First-principles data

Calculations on CoWP(100) surface (space group Pnma, No. 62) (11.6 Å film) with rev-vdW-DF2 yield a density of states within about 0.2 eV of the Fermi level of 0.785 states/eV per atom.
Calculations on a (001)-oriented surface of AlTaO4 (aluminum tantalate) (space group P2/c, No. 13) (4.9 Å film) with MACE-MPA-0+D3(BJ) (machine-learned potential) yield a surface energy of 1.42 J/m².
Calculations on GeBi2Se2Te2 (space group R3m) with rev-vdW-DF2 yield a calculated smallest direct gap of 0.472 eV.
With PET-OMat-S (machine-learned potential), we obtain for a (001)-oriented surface of LuTaO4 (lutetium tantalate) (space group P2/c, No. 13) (10.5 Å film) a surface energy of 1.28 J/m².
Calculations on the (100) surface of rutile TiO2 (space group P42/mnm) (11.5 Å film) with DFT (PBEsol) yield a surface energy of 0.87 J/m². Experiment gives TiO2 (rutile, P42/mnm) a mean surface energy of 2.2 J/m² (anhydrous surface).
With MACE-MPA-0+D3(BJ) (machine-learned potential), we obtain for In3Al3Sb2P2As2 (space group Cm, No. 8) a formation energy of -0.23 eV per atom.
Calculations on PtPdSi2 (space group Pmc21, No. 26) with PET-OMAD-S (machine-learned potential) yield a formation energy of -0.68 eV per atom.
With WC, we obtain for diamond cubic Si (space group Fd-3m) a shear modulus (Hill average) of 61.59 GPa, a Young's modulus (Hill average) of 151.4 GPa, an elastic constant C11 of 155.4 GPa, an elastic constant C12 of 62.24 GPa, an elastic constant C44 of 74.24 GPa and a Poisson's ratio (Hill average) of 0.230. Measurements on it find a shear modulus of 63.7 GPa (300 K, sqrt(C44(C11-C12)/2) from single-crystal constants), a Young's modulus of 165 GPa (bulk), a C11 of 165.8 GPa (diamond cubic, single crystal, 298 K, p-type, 410 ohm cm), a C12 of 63.9 GPa (diamond, single crystal, pure), a C44 of 79.6 GPa (diamond, single crystal, pure) and a Poisson's ratio of 0.22 (298 K).
With HSE06@PBE, we obtain for Zn3SO2(110) surface (space group Cmc21, No. 36) (15.3 Å film) a calculated smallest direct gap of 3.074 eV.
With DFT-LDA, we obtain for ordered ZnS0.5Se0.5(11-20) surface (space group P3m1, No. 156) (7.8 Å film) a calculated smallest direct gap of 2.300 eV.
Calculations on the (10-10) surface of α-NiS (space group P63/mmc) (5.9 Å film) with MACE-MPA-0 (machine-learned potential) yield a surface energy of 0.53 J/m².
Calculations on ordered Sn0.5Ge0.5Se1.5S0.5 (space group P1, No. 1) with PBE+D3(BJ) (remark: doubtful: it includes the strain energy of another functional's geometry) yield an energy of mixing from SnGeS4 and SnGeSe4 in the I-4 structure of 2.504 meV/atom.